When tetragonal Gd<sub>3</sub>S<sub>2</sub>F<sub>4</sub> (I4/mmm) is calculated with HSE06, the calculated electronic band gap is 0.0 eV.

We ran PET-MAD-S 1.6 (machine-learned potential) on orthorhombic ScAgHfS<sub>4</sub> (Imma) and found that its bulk modulus B<sub>0</sub> is 73 GPa.

We ran PBEsol on monoclinic Cu<sub>2</sub>SiSe<sub>3</sub> (Cc) (remark: doubtful: the gap is so narrow that the bands may be inverted) and found that its harmonic average of the effective mass of holes over crystal directions is 0.158 mₑ.

We ran SevenNet-l3i5 (machine-learned potential) on tetragonal Mg<sub>2</sub>ZrCu (P4/mmm) and found that its VRH shear modulus G is 28.29 GPa, its E<sub>Hill</sub> is 74.43 GPa, its ΔE relative to I4/mmm is 76.40 meV atom⁻¹, its ν<sub>VRH</sub> is 0.316, its polycrystalline longitudinal sound velocity is 4.822 km s⁻¹ and its isotropic aggregate V<sub>S</sub> is 2.503 km s⁻¹.

When LuNb2Al4 (I4/mmm) (+3% biaxial strain in the (001) plane) is calculated with N12-SX, the calculated electronic band gap is 0.0 eV.

We ran PBEsol on cubic TiMn<sub>2</sub>Ga (Fm-3m) (fixed TiRu<sub>2</sub>Ga cell) (remark: doubtful) and found that its Debye temperature from elastic constants is 427.4 K.

We ran PBEsol on rhombohedral Nb<sub>3</sub>Ru<sub>4</sub>Sn (R-3m) and found that its crystallographic density D<sub>x</sub> is 10.67 g cm⁻³, its mean nearest-neighbor separation is 2.697 Å, its cell length a is 4.419 Å, its c-axis length is 22.14 Å and its mean Sn-site bond distance (CN = 14) is 2.917 Å.

When cubic ScAlBr<sub>6</sub> (Fm-3m) (fixed ScGaBr<sub>6</sub> cell) is calculated with PBEsol+SOC, the effective mass of electrons is 0.49 mₑ.

We ran SevenNet-l3i5 (machine-learned potential) on Ba2UCoS6 (Fm-3m) and found that its lowest ω<sub>opt</sub>(Γ) (< 0 if imaginary) is 29.61 cm-1.

When BaCoBi2 (Cmcm) (spins alternating (001) planes) is calculated with PBEsol, the mean atomic volume is 27 Å^3/atom.

We ran PBEsol on NdCo2Cd (Pmma) and found that its cell length a is 4.970 Å, its b-axis lattice constant is 3.975 Å, its c-axis length is 7.238 Å, its crystallographic density D<sub>x</sub> is 8.697 g cm⁻³ and its mean nearest-neighbor separation is 2.551 Å.

When rhombohedral UCdO<sub>4</sub> (R-3m) (+4.5% equibiaxial strain in (0001)) is calculated with r2SCAN+SOC, the calculated lowest direct bandgap is 2.150 eV.

We ran PET-MAD-S 1.6 (machine-learned potential) on orthorhombic In<sub>5</sub>P<sub>3</sub>Sb<sub>2</sub> (Imm2) (ε<sub>biax</sub> = +4.5% in the (001) plane, all other strains zero) and found that its elastic strain energy is 39.90 meV atom⁻¹ and its average in-plane normal stress (+ tensile, − compressive) is 4.466 GPa.

When ilmenite CdSnO3 (R-3) (-1.2% uniaxial strain along [1-100]) is calculated with r2SCAN+D3(BJ)-ATM, the elastic strain energy is 1.049 meV atom⁻¹ and the applied uniaxial stress (σ > 0 for tension) is -2.151 GPa.

When hexagonal Ga<sub>2</sub>AlN<sub>2</sub>As (P6<sub>3</sub>mc) is calculated with r2SCAN+rVV10, the enthalpy of formation is -0.3 eV atom⁻¹.

When trigonal Be<sub>3</sub>Mg<sub>3</sub>SeTe<sub>5</sub> (P3m1) is calculated with MACE-MPA-0 (machine-learned potential), the mean atomic volume is 27 Å^3/atom.

We ran HSE06 on gamma-MnS (P6<sub>3</sub>mc) (P = 1.5 GPa) (remark: not the ground state; doubtful) and found that its calculated electronic band gap is 1.7 eV.

When Zn3CuSe4 (P-43m) is calculated with PBEsol, the VRH shear modulus G is 20.70 GPa, the E<sub>Hill</sub> is 56.32 GPa, the elastic tensor component C<sub>11</sub> is 83.20 GPa, the elastic tensor component C<sub>12</sub> is 58.95 GPa, the elastic tensor component C<sub>44</sub> is 29.63 GPa and the ν<sub>VRH</sub> is 0.360.

When hexagonal W<sub>2</sub>MoSe<sub>6</sub> (P-6m2) is calculated with HSE06+D3, the mean atomic volume is 21 Å^3/atom.

We ran r2SCAN on orthorhombic Ag<sub>2</sub>InF<sub>5</sub> (Cmcm) (remark: doubtful: it includes the strain energy of another functional's geometry) and found that its enthalpy of formation is -2.0 eV atom⁻¹.

We ran PBEsol on monoclinic La<sub>2</sub>Nb<sub>2</sub>SiO<sub>9</sub> (C2/m) and found that its mean atomic volume is 13 Å^3/atom.

When tetragonal Pd<sub>2</sub>NiSn (P4/mmm) is calculated with PET-OMat-S (machine-learned potential), the VRH shear modulus G is 58.08 GPa, the E<sub>Hill</sub> is 154.4 GPa, the elastic tensor component C<sub>11</sub> is 206.0 GPa, the elastic tensor component C<sub>12</sub> is 124.8 GPa, the elastic tensor component C<sub>13</sub> is 120.7 GPa and the elastic tensor component C<sub>33</sub> is 209.6 GPa.

We ran PBEsol on cubic Rb<sub>6</sub>Bi<sub>2</sub>SC<sub>4</sub>O<sub>16</sub> (Fd-3) and found that its mean atomic volume is 18 Å^3/atom.

When MgVO3 (Cmcm) (+2.4% biaxial strain in the (100) plane) is calculated with TASK, the magnetic moment is 0.2 μ_B/atom.

When ZrTeFI (P1) is calculated with HSE06+D3, the E<sub>rel</sub> (reference: R3m ordering, 40% unlike pairs) is 11.11 meV atom⁻¹.

We ran r2SCAN on rhombohedral Zr<sub>2</sub>Si<sub>5</sub>C<sub>7</sub> (R3m) and found that its mean atomic volume is 12 Å^3/atom.

We ran r2SCAN+D4 on orthorhombic C<sub>2</sub>HCl<sub>5</sub> (Pnma) and found that its effective mass of electrons is 1.77 mₑ.

We ran HSE06 on Sc5AgSe8 (I-4) and found that its effective mass of electrons is 0.94 mₑ.

We ran r2SCAN on monoclinic Nb6C5 (C2/m) and found that its Debye temperature from elastic constants is 674.6 K.

We ran WC on LiGaC4N4 (P-43m) (remark: without LO-TO splitting) and found that its highest phonon wavenumber at q = 0 (without LO–TO splitting) is 2249 cm-1.

When tetragonal Sr<sub>2</sub>HfTiO<sub>6</sub> (I4/m) (+1.5% [001]/[110] shear strain) is calculated with SG4, the effective mass of electrons is 0.73 mₑ.

We ran PET-OMat-S (machine-learned potential) on tetragonal W<sub>4</sub>Ru<sub>5</sub>Al (P4/mmm) and found that its elastic tensor component C<sub>44</sub> is 150.1 GPa, its ν<sub>VRH</sub> is 0.322, its polycrystalline longitudinal sound velocity is 5.420 km s⁻¹, its isotropic aggregate V<sub>S</sub> is 2.777 km s⁻¹ and its Debye temperature from elastic constants is 377.8 K.